DFT results

Formula & Case & Method & Remark & ¹⁷O quadrupolar coupling constant C_Q [MHz] \\
\hline
amorphous In-Ga-O with In:Ga = 1:5 & O atom (bonded to 3 Ga; 3.39 Å from the defect) at interstitial H (charge -1; as a hydroxyl; nearest metals Ga at 2.5 Å, Ga at 2.5 Å, Ga at 2.6 Å, Ga at 2.6 Å and Ga at 3.0 Å) & HSE06 on r2SCAN geometries & such values missed their lab check; a learned potential made the glass; metals trap two of the electrons, and in HSE06 such forms are almost never as stable as charge +1 & 6.25 \\